{"formula": "gaseous SiMe(OEt)", "case": "name: ethoxo(methyl)silicon", "xc": "binary-encounter-Bethe (BEB) theory on Hartree-Fock orbitals with an ωB97M-V threshold", "remark": "not checked against measurements", "σ_ion (total, electron impact, 70 eV) [Å²]": 13.1, "σ_ion (total, electron impact, 100 eV) [Å²]": 12.7, "σ_ion (total, electron impact, 200 eV) [Å²]": 9.99, "σ_ion (total, electron impact, 500 eV) [Å²]": 5.84, "σ_ion (total, electron impact, 1000 eV) [Å²]": 3.53}
{"formula": "gaseous CrO", "case": "name: chromium monoxide", "xc": "binary-encounter-Bethe (BEB) theory on Hartree-Fock orbitals with an ωB97M-V threshold", "remark": "not checked against measurements; Hartree-Fock's electronic state may differ from DFT's", "σ_ion (total, electron impact, 70 eV) [Å²]": 4.72, "σ_ion (total, electron impact, 100 eV) [Å²]": 4.76, "σ_ion (total, electron impact, 200 eV) [Å²]": 4.11, "σ_ion (total, electron impact, 500 eV) [Å²]": 2.65, "σ_ion (total, electron impact, 1000 eV) [Å²]": 1.68}
{"formula": "gaseous AsCl2(NHtBu)", "case": "name: (tert-butylamino)dichloroarsine", "xc": "binary-encounter-Bethe (BEB) theory on Hartree-Fock orbitals with an ωB97M-V threshold", "remark": "not checked against measurements", "σ_ion (total, electron impact, 70 eV) [Å²]": 21.7, "σ_ion (total, electron impact, 100 eV) [Å²]": 21.1, "σ_ion (total, electron impact, 200 eV) [Å²]": 16.6, "σ_ion (total, electron impact, 500 eV) [Å²]": 9.61, "σ_ion (total, electron impact, 1000 eV) [Å²]": 5.80}
{"formula": "gaseous RhCl", "case": "name: rhodium monochloride", "xc": "binary-encounter-Bethe (BEB) theory on Hartree-Fock orbitals with an ωB97M-V threshold", "remark": "not checked against measurements; Hartree-Fock's electronic state may differ from DFT's", "σ_ion (total, electron impact, 70 eV) [Å²]": 9.35, "σ_ion (total, electron impact, 100 eV) [Å²]": 9.06, "σ_ion (total, electron impact, 200 eV) [Å²]": 7.24, "σ_ion (total, electron impact, 500 eV) [Å²]": 4.31, "σ_ion (total, electron impact, 1000 eV) [Å²]": 2.63}
{"formula": "gaseous InCl2(NiPr2)", "case": "name: dichloro(diisopropylamido)indium", "xc": "binary-encounter-Bethe (BEB) theory on Hartree-Fock orbitals with an ωB97M-V threshold", "remark": "not checked against measurements", "σ_ion (total, electron impact, 70 eV) [Å²]": 26.9, "σ_ion (total, electron impact, 100 eV) [Å²]": 26.3, "σ_ion (total, electron impact, 200 eV) [Å²]": 21.1, "σ_ion (total, electron impact, 500 eV) [Å²]": 12.5, "σ_ion (total, electron impact, 1000 eV) [Å²]": 7.65}
{"formula": "gaseous MoO2(NMe2)", "case": "name: (dimethylamido)dioxomolybdenum", "xc": "binary-encounter-Bethe (BEB) theory on Hartree-Fock orbitals with an ωB97M-V threshold", "remark": "not checked against measurements; Hartree-Fock's electronic state may differ from DFT's", "σ_ion (total, electron impact, 70 eV) [Å²]": 13.4, "σ_ion (total, electron impact, 100 eV) [Å²]": 13.5, "σ_ion (total, electron impact, 200 eV) [Å²]": 11.3, "σ_ion (total, electron impact, 500 eV) [Å²]": 6.90, "σ_ion (total, electron impact, 1000 eV) [Å²]": 4.25}
{"formula": "gaseous Rh(O)H", "case": "name: hydridooxorhodium", "xc": "binary-encounter-Bethe (BEB) theory on Hartree-Fock orbitals with an ωB97M-V threshold", "remark": "not checked against measurements; Hartree-Fock's electronic state may differ from DFT's", "σ_ion (total, electron impact, 70 eV) [Å²]": 6.83, "σ_ion (total, electron impact, 100 eV) [Å²]": 6.87, "σ_ion (total, electron impact, 200 eV) [Å²]": 5.81, "σ_ion (total, electron impact, 500 eV) [Å²]": 3.62, "σ_ion (total, electron impact, 1000 eV) [Å²]": 2.25}
{"formula": "gaseous Ga(OEt)", "case": "name: ethoxogallium", "xc": "binary-encounter-Bethe (BEB) theory on Hartree-Fock orbitals with an ωB97M-V threshold", "remark": "not checked against measurements", "σ_ion (total, electron impact, 70 eV) [Å²]": 9.90, "σ_ion (total, electron impact, 100 eV) [Å²]": 9.78, "σ_ion (total, electron impact, 200 eV) [Å²]": 8.04, "σ_ion (total, electron impact, 500 eV) [Å²]": 4.97, "σ_ion (total, electron impact, 1000 eV) [Å²]": 3.11}
{"formula": "gaseous AsF2", "case": "name: arsenic difluoride", "xc": "binary-encounter-Bethe (BEB) theory on Hartree-Fock orbitals with an ωB97M-V threshold", "remark": "not checked against measurements", "σ_ion (total, electron impact, 70 eV) [Å²]": 4.80, "σ_ion (total, electron impact, 100 eV) [Å²]": 4.95, "σ_ion (total, electron impact, 200 eV) [Å²]": 4.31, "σ_ion (total, electron impact, 500 eV) [Å²]": 2.74, "σ_ion (total, electron impact, 1000 eV) [Å²]": 1.72}
{"formula": "gaseous BMe(OH2)", "case": "name: aqua(methyl)boron", "xc": "binary-encounter-Bethe (BEB) theory on Hartree-Fock orbitals with an ωB97M-V threshold", "remark": "not checked against measurements", "σ_ion (total, electron impact, 70 eV) [Å²]": 7.35, "σ_ion (total, electron impact, 100 eV) [Å²]": 7.20, "σ_ion (total, electron impact, 200 eV) [Å²]": 5.77, "σ_ion (total, electron impact, 500 eV) [Å²]": 3.42, "σ_ion (total, electron impact, 1000 eV) [Å²]": 2.08}
{"formula": "gaseous Si(CH2Ph)F3", "case": "name: (benzyl)trifluorosilane", "xc": "binary-encounter-Bethe (BEB) theory on Hartree-Fock orbitals with an ωB97M-V threshold", "remark": "not checked against measurements", "σ_ion (total, electron impact, 70 eV) [Å²]": 18.5, "σ_ion (total, electron impact, 100 eV) [Å²]": 18.7, "σ_ion (total, electron impact, 200 eV) [Å²]": 15.5, "σ_ion (total, electron impact, 500 eV) [Å²]": 9.51, "σ_ion (total, electron impact, 1000 eV) [Å²]": 5.87}
{"formula": "gaseous Si2H3", "case": "name: disilenyl radical", "xc": "binary-encounter-Bethe (BEB) theory on Hartree-Fock orbitals with an ωB97M-V threshold", "remark": "not checked against measurements", "σ_ion (total, electron impact, 70 eV) [Å²]": 8.73, "σ_ion (total, electron impact, 100 eV) [Å²]": 7.86, "σ_ion (total, electron impact, 200 eV) [Å²]": 5.59, "σ_ion (total, electron impact, 500 eV) [Å²]": 3.01, "σ_ion (total, electron impact, 1000 eV) [Å²]": 1.76}
{"formula": "gaseous FeI2(CO)", "case": "name: carbonyldiiodoiron", "xc": "binary-encounter-Bethe (BEB) theory on Hartree-Fock orbitals with an ωB97M-V threshold", "remark": "not checked against measurements; its ionization threshold is unsure; Hartree-Fock's electronic state may differ from DFT's", "σ_ion (total, electron impact, 70 eV) [Å²]": 15.6, "σ_ion (total, electron impact, 100 eV) [Å²]": 14.7, "σ_ion (total, electron impact, 200 eV) [Å²]": 11.3, "σ_ion (total, electron impact, 500 eV) [Å²]": 6.61, "σ_ion (total, electron impact, 1000 eV) [Å²]": 4.03}
{"formula": "gaseous SnH2(AsH3)", "case": "name: (arsine)dihydridotin", "xc": "binary-encounter-Bethe (BEB) theory on Hartree-Fock orbitals with an ωB97M-V threshold", "remark": "not checked against measurements", "σ_ion (total, electron impact, 70 eV) [Å²]": 10.6, "σ_ion (total, electron impact, 100 eV) [Å²]": 9.54, "σ_ion (total, electron impact, 200 eV) [Å²]": 6.80, "σ_ion (total, electron impact, 500 eV) [Å²]": 3.68, "σ_ion (total, electron impact, 1000 eV) [Å²]": 2.16}
{"formula": "gaseous CHBrI2", "case": "name: bromodiiodomethane", "xc": "binary-encounter-Bethe (BEB) theory on Hartree-Fock orbitals with an ωB97M-V threshold", "remark": "not checked against measurements", "σ_ion (total, electron impact, 70 eV) [Å²]": 16.0, "σ_ion (total, electron impact, 100 eV) [Å²]": 14.8, "σ_ion (total, electron impact, 200 eV) [Å²]": 10.9, "σ_ion (total, electron impact, 500 eV) [Å²]": 6.04, "σ_ion (total, electron impact, 1000 eV) [Å²]": 3.58}
{"formula": "gaseous Ge(SMe)4", "case": "name: tetrakis(methanethiolato)germane", "xc": "binary-encounter-Bethe (BEB) theory on Hartree-Fock orbitals with an ωB97M-V threshold", "remark": "not checked against measurements", "σ_ion (total, electron impact, 70 eV) [Å²]": 29.0, "σ_ion (total, electron impact, 100 eV) [Å²]": 27.5, "σ_ion (total, electron impact, 200 eV) [Å²]": 20.9, "σ_ion (total, electron impact, 500 eV) [Å²]": 11.8, "σ_ion (total, electron impact, 1000 eV) [Å²]": 7.07}
{"formula": "gaseous Ti(MeCp)Br3", "case": "name: tribromo(methylcyclopentadienyl)titanium", "xc": "binary-encounter-Bethe (BEB) theory on Hartree-Fock orbitals with an ωB97M-V threshold", "remark": "not checked against measurements; Hartree-Fock's electronic state may differ from DFT's", "σ_ion (total, electron impact, 70 eV) [Å²]": 27.1, "σ_ion (total, electron impact, 100 eV) [Å²]": 26.0, "σ_ion (total, electron impact, 200 eV) [Å²]": 20.2, "σ_ion (total, electron impact, 500 eV) [Å²]": 11.7, "σ_ion (total, electron impact, 1000 eV) [Å²]": 7.06}
{"formula": "gaseous Me2CO", "case": "name: acetone", "xc": "binary-encounter-Bethe (BEB) theory on Hartree-Fock orbitals with an ωB97M-V threshold", "remark": "not checked against measurements", "σ_ion (total, electron impact, 70 eV) [Å²]": 8.49, "σ_ion (total, electron impact, 100 eV) [Å²]": 8.50, "σ_ion (total, electron impact, 200 eV) [Å²]": 6.98, "σ_ion (total, electron impact, 500 eV) [Å²]": 4.20, "σ_ion (total, electron impact, 1000 eV) [Å²]": 2.57}
{"formula": "gaseous HfCpH3", "case": "name: (cyclopentadienyl)trihydridohafnium", "xc": "binary-encounter-Bethe (BEB) theory on Hartree-Fock orbitals with an ωB97M-V threshold", "remark": "not checked against measurements; Hartree-Fock's electronic state may differ from DFT's", "σ_ion (total, electron impact, 70 eV) [Å²]": 15.9, "σ_ion (total, electron impact, 100 eV) [Å²]": 15.3, "σ_ion (total, electron impact, 200 eV) [Å²]": 12.0, "σ_ion (total, electron impact, 500 eV) [Å²]": 6.96, "σ_ion (total, electron impact, 1000 eV) [Å²]": 4.21}
{"formula": "gaseous ZrF2(NMe2)2", "case": "name: bis(dimethylamido)difluorozirconium", "xc": "binary-encounter-Bethe (BEB) theory on Hartree-Fock orbitals with an ωB97M-V threshold", "remark": "not checked against measurements; Hartree-Fock's electronic state may differ from DFT's", "σ_ion (total, electron impact, 70 eV) [Å²]": 19.8, "σ_ion (total, electron impact, 100 eV) [Å²]": 19.9, "σ_ion (total, electron impact, 200 eV) [Å²]": 16.6, "σ_ion (total, electron impact, 500 eV) [Å²]": 10.1, "σ_ion (total, electron impact, 1000 eV) [Å²]": 6.25}
{"formula": "gaseous LaOBr", "case": "name: bromooxolanthanum", "xc": "binary-encounter-Bethe (BEB) theory on Hartree-Fock orbitals with an ωB97M-V threshold", "remark": "not checked against measurements; Hartree-Fock's electronic state may differ from DFT's", "σ_ion (total, electron impact, 70 eV) [Å²]": 11.5, "σ_ion (total, electron impact, 100 eV) [Å²]": 11.0, "σ_ion (total, electron impact, 200 eV) [Å²]": 8.55, "σ_ion (total, electron impact, 500 eV) [Å²]": 4.94, "σ_ion (total, electron impact, 1000 eV) [Å²]": 2.97}
{"formula": "gaseous CH2ClI", "case": "name: chloroiodomethane", "xc": "binary-encounter-Bethe (BEB) theory on Hartree-Fock orbitals with an ωB97M-V threshold", "remark": "not checked against measurements", "σ_ion (total, electron impact, 70 eV) [Å²]": 11.0, "σ_ion (total, electron impact, 100 eV) [Å²]": 10.3, "σ_ion (total, electron impact, 200 eV) [Å²]": 7.74, "σ_ion (total, electron impact, 500 eV) [Å²]": 4.35, "σ_ion (total, electron impact, 1000 eV) [Å²]": 2.59}
{"formula": "gaseous Rh(SiH3)(CO)4", "case": "name: tetracarbonyl(silyl)rhodium", "xc": "binary-encounter-Bethe (BEB) theory on Hartree-Fock orbitals with an ωB97M-V threshold", "remark": "not checked against measurements; Hartree-Fock's electronic state may differ from DFT's", "σ_ion (total, electron impact, 70 eV) [Å²]": 18.5, "σ_ion (total, electron impact, 100 eV) [Å²]": 18.7, "σ_ion (total, electron impact, 200 eV) [Å²]": 15.8, "σ_ion (total, electron impact, 500 eV) [Å²]": 9.72, "σ_ion (total, electron impact, 1000 eV) [Å²]": 6.01}
{"formula": "gaseous SiMe3(SH)", "case": "name: trimethyl(sulfanyl)silane", "xc": "binary-encounter-Bethe (BEB) theory on Hartree-Fock orbitals with an ωB97M-V threshold", "remark": "not checked against measurements", "σ_ion (total, electron impact, 70 eV) [Å²]": 15.8, "σ_ion (total, electron impact, 100 eV) [Å²]": 15.1, "σ_ion (total, electron impact, 200 eV) [Å²]": 11.6, "σ_ion (total, electron impact, 500 eV) [Å²]": 6.61, "σ_ion (total, electron impact, 1000 eV) [Å²]": 3.96}
{"formula": "gaseous MoO2Et", "case": "name: ethyldioxomolybdenum", "xc": "binary-encounter-Bethe (BEB) theory on Hartree-Fock orbitals with an ωB97M-V threshold", "remark": "not checked against measurements; Hartree-Fock's electronic state may differ from DFT's", "σ_ion (total, electron impact, 70 eV) [Å²]": 11.6, "σ_ion (total, electron impact, 100 eV) [Å²]": 11.7, "σ_ion (total, electron impact, 200 eV) [Å²]": 9.80, "σ_ion (total, electron impact, 500 eV) [Å²]": 5.99, "σ_ion (total, electron impact, 1000 eV) [Å²]": 3.69}
{"formula": "gaseous TiMeF2", "case": "name: difluoro(methyl)titanium", "xc": "binary-encounter-Bethe (BEB) theory on Hartree-Fock orbitals with an ωB97M-V threshold", "remark": "not checked against measurements; Hartree-Fock's electronic state may differ from DFT's", "σ_ion (total, electron impact, 70 eV) [Å²]": 7.67, "σ_ion (total, electron impact, 100 eV) [Å²]": 7.88, "σ_ion (total, electron impact, 200 eV) [Å²]": 6.83, "σ_ion (total, electron impact, 500 eV) [Å²]": 4.33, "σ_ion (total, electron impact, 1000 eV) [Å²]": 2.72}
{"formula": "gaseous GaMe2(StBu)", "case": "name: (tert-butanethiolato)dimethylgallium", "xc": "binary-encounter-Bethe (BEB) theory on Hartree-Fock orbitals with an ωB97M-V threshold", "remark": "not checked against measurements", "σ_ion (total, electron impact, 70 eV) [Å²]": 23.1, "σ_ion (total, electron impact, 100 eV) [Å²]": 22.3, "σ_ion (total, electron impact, 200 eV) [Å²]": 17.6, "σ_ion (total, electron impact, 500 eV) [Å²]": 10.4, "σ_ion (total, electron impact, 1000 eV) [Å²]": 6.35}
{"formula": "gaseous GeMe3(iPr)", "case": "name: isopropyltrimethylgermane", "xc": "binary-encounter-Bethe (BEB) theory on Hartree-Fock orbitals with an ωB97M-V threshold", "remark": "not checked against measurements", "σ_ion (total, electron impact, 70 eV) [Å²]": 20.4, "σ_ion (total, electron impact, 100 eV) [Å²]": 19.7, "σ_ion (total, electron impact, 200 eV) [Å²]": 15.4, "σ_ion (total, electron impact, 500 eV) [Å²]": 8.86, "σ_ion (total, electron impact, 1000 eV) [Å²]": 5.33}
{"formula": "gaseous GeMe(OMe)", "case": "name: methoxo(methyl)germanium", "xc": "binary-encounter-Bethe (BEB) theory on Hartree-Fock orbitals with an ωB97M-V threshold", "remark": "not checked against measurements", "σ_ion (total, electron impact, 70 eV) [Å²]": 10.8, "σ_ion (total, electron impact, 100 eV) [Å²]": 10.4, "σ_ion (total, electron impact, 200 eV) [Å²]": 8.22, "σ_ion (total, electron impact, 500 eV) [Å²]": 4.79, "σ_ion (total, electron impact, 1000 eV) [Å²]": 2.90}
{"formula": "gaseous MoOBr", "case": "name: bromooxomolybdenum", "xc": "binary-encounter-Bethe (BEB) theory on Hartree-Fock orbitals with an ωB97M-V threshold", "remark": "not checked against measurements; Hartree-Fock's electronic state may differ from DFT's", "σ_ion (total, electron impact, 70 eV) [Å²]": 9.54, "σ_ion (total, electron impact, 100 eV) [Å²]": 9.26, "σ_ion (total, electron impact, 200 eV) [Å²]": 7.39, "σ_ion (total, electron impact, 500 eV) [Å²]": 4.37, "σ_ion (total, electron impact, 1000 eV) [Å²]": 2.66}
{"formula": "gaseous ReS2", "case": "name: rhenium disulfide", "xc": "binary-encounter-Bethe (BEB) theory on Hartree-Fock orbitals with an ωB97M-V threshold", "remark": "not checked against measurements; Hartree-Fock's electronic state may differ from DFT's", "σ_ion (total, electron impact, 70 eV) [Å²]": 11.7, "σ_ion (total, electron impact, 100 eV) [Å²]": 11.0, "σ_ion (total, electron impact, 200 eV) [Å²]": 8.42, "σ_ion (total, electron impact, 500 eV) [Å²]": 4.82, "σ_ion (total, electron impact, 1000 eV) [Å²]": 2.89}
{"formula": "gaseous ZrCp(NH2)3", "case": "name: triamido(cyclopentadienyl)zirconium", "xc": "binary-encounter-Bethe (BEB) theory on Hartree-Fock orbitals with an ωB97M-V threshold", "remark": "not checked against measurements; Hartree-Fock's electronic state may differ from DFT's", "σ_ion (total, electron impact, 70 eV) [Å²]": 22.7, "σ_ion (total, electron impact, 100 eV) [Å²]": 22.2, "σ_ion (total, electron impact, 200 eV) [Å²]": 17.8, "σ_ion (total, electron impact, 500 eV) [Å²]": 10.5, "σ_ion (total, electron impact, 1000 eV) [Å²]": 6.37}